Simulation summary

Compound	Space group	Case	Method	Remark	Result	experiment
tetragonal AlCu	P4/mmm	(001) biaxial strain, ε_∥ = +1.5%	PBEsol+D3(BJ)	-	DOS within ~0.4 eV of E_F 0.301 states/eV per atom	-
monoclinic Ge₂Si	C2/m	substitutional aluminum on the germanium site (next to 3 Ge and 1 Si), +0.5% (001) biaxial strain ({311} of the parent cubic lattice), 1 out of 24 replaced	DFT (PBEsol)	-	energy of substitution 0.4 eV	-
monoclinic ordered GaSe₀.₇₅S₀.₂₅	Cm	2D sheet, N = 2 layers	r²SCAN+D3(BJ)	doubtful	IP 5.7 eV	-
hexagonal Mn₃Sn(0001)	P6₃/mmc	4.3 Å thick film	r2SCAN meta-GGA	-	work function Φ 4.2 eV	-
β-gallia(100)	-	18.2 Å thick film	DFT (PBE)	-	average nearest-neighbor distance 1.886 angstrom; film thickness (nucleus to nucleus) 16.24 angstrom; shortest nearest-neighbor distance 1.848 angstrom	-
C15 ZrFe₂	Fd-3m	neutral zirconium on the iron site, 24-atom simulation cell, Zr-rich chemical potentials	DFT (PBE)	doubtful: it includes the strain energy of another functional's geometry	E_f 1.5 eV	-
orthorhombic ruthenium diboride	-	substitutional silver on the ruthenium site, 1/16 substitution	r2SCAN meta-GGA	-	DOS within ~0.4 eV of E_F 0.257 states/eV per atom	-
NiSi2	-	(111) film, about 9 Å thick	r2SCAN meta-GGA	-	work function Φ 4.6 eV	-
tetragonal ordered Cs₀.₅Rb₀.₅I	P4/mmm	neutral iodine-site vacancy, 32-atom host supercell	DFT (PBEsol)	doubtful: the moment doesn't fit the electron count, so bands are partly filled on this k-mesh	theoretical maximum gap around the Fermi energy 3.015 eV; theoretical E_LUMO − E_HOMO 0.000 eV	-
monoclinic ZrSnTe₄	P2/m	-	PBE+D3(BJ)	-	mean layer spacing 6.343 angstrom	-
1T-tin(IV) selenide	-	2D sheet, 1L nanosheet	r²SCAN+rVV10	-	conduction band minimum below the vacuum level 5.3 eV	SnSe2 (P-3m1): electron affinity 5.18 eV (n-type)
orthorhombic HfPtS₂Se₂	Imm2	-	PET-OMat-S (machine-learned potential)	-	volume per atom 23 Å³ per atom	-
Zr3Ti2Si3	P63/mcm	Ag substituting for Ti, 1 in 8	DFT (PBEsol)	-	energy of substitution 2.1 eV	-
trigonal CoPdNi	P3m1	-	r2SCAN meta-GGA	doubtful: it includes the strain energy of another functional's geometry	enthalpy of formation 0.1 eV atom⁻¹	-
Fe2P-type Pt₂Ge(10-10)	-	5.9 Å thick film	PW91	-	DOS within ~0.2 eV of E_F 0.487 states/eV per atom	-
germanium monotelluride	-	(100) slab, thickness of about 12 Å, with substitution of the outermost Ge by Cd	DFT (PBEsol)	-	work function Φ 4.6 eV	-